{"compound": "Co6Ga6Sc", "space_group": "Immm", "method": "r²SCAN", "⟨V_Bader⟩(Sc) [Å^3]": 11.1, "⟨V_Bader⟩(Co) [Å^3]": 12.5, "⟨V_Bader⟩(Ga) [Å^3]": 14.6}
{"compound": "CoZn", "space_group": "Pmma", "method": "r²SCAN", "⟨V_Bader⟩(Co) [Å^3]": 12.1, "⟨V_Bader⟩(Zn) [Å^3]": 11.9}
{"compound": "Sc3GaO", "space_group": "Cmcm", "method": "r²SCAN", "⟨V_Bader⟩(Sc) [Å^3]": 13.2, "⟨V_Bader⟩(Ga) [Å^3]": 31.0, "⟨V_Bader⟩(O) [Å^3]": 12.6}
{"compound": "Li2CdGeO4", "space_group": "Pmn21", "method": "r²SCAN", "⟨V_Bader⟩(Li) [Å^3]": 3.0, "⟨V_Bader⟩(Cd) [Å^3]": 16.5, "⟨V_Bader⟩(Ge) [Å^3]": 7.9, "⟨V_Bader⟩(O) [Å^3]": 15.6}
{"compound": "KO8", "space_group": "P1", "method": "r²SCAN", "⟨V_Bader⟩(K) [Å^3]": 20.1, "⟨V_Bader⟩(O) [Å^3]": 14.7}
{"compound": "Ge2Li3PaSe6", "space_group": "C2/m", "method": "r²SCAN", "⟨V_Bader⟩(Li) [Å^3]": 4.1, "⟨V_Bader⟩(Pa) [Å^3]": 19.9, "⟨V_Bader⟩(Ge) [Å^3]": 17.8, "⟨V_Bader⟩(Se) [Å^3]": 33.5}
{"compound": "Ga4HfTi2", "space_group": "I4/mmm", "method": "r²SCAN", "⟨V_Bader⟩(Hf) [Å^3]": 16.3, "⟨V_Bader⟩(Ti) [Å^3]": 11.4, "⟨V_Bader⟩(Ga) [Å^3]": 18.9}
{"compound": "AsNi5Sc", "space_group": "P4/mmm", "method": "r²SCAN", "⟨V_Bader⟩(Sc) [Å^3]": 9.3, "⟨V_Bader⟩(Ni) [Å^3]": 13.0, "⟨V_Bader⟩(As) [Å^3]": 14.8}
{"compound": "Cu2InSe4Sn", "space_group": "I-42m", "method": "r²SCAN+rVV10", "⟨V_Bader⟩(Cu) [Å^3]": 15.7, "⟨V_Bader⟩(In) [Å^3]": 21.5, "⟨V_Bader⟩(Sn) [Å^3]": 25.7, "⟨V_Bader⟩(Se) [Å^3]": 30.6}
{"compound": "B2CuY2", "space_group": "Cmmm", "method": "r²SCAN", "⟨V_Bader⟩(Y) [Å^3]": 15.2, "⟨V_Bader⟩(Cu) [Å^3]": 23.5, "⟨V_Bader⟩(B) [Å^3]": 13.2}
{"compound": "C8H12N6NiO6", "space_group": "P21/c", "method": "r²SCAN+rVV10", "⟨V_Bader⟩(Ni) [Å^3]": 8.8, "⟨V_Bader⟩(C) [Å^3]": 7.5, "⟨V_Bader⟩(O) [Å^3]": 17.1, "⟨V_Bader⟩(N) [Å^3]": 12.1, "⟨V_Bader⟩(H) [Å^3]": 4.5}
{"compound": "BaK2O7Sb2", "space_group": "I4/mmm", "method": "r²SCAN", "⟨V_Bader⟩(K) [Å^3]": 19.2, "⟨V_Bader⟩(Ba) [Å^3]": 19.8, "⟨V_Bader⟩(Sb) [Å^3]": 9.2, "⟨V_Bader⟩(O) [Å^3]": 14.2}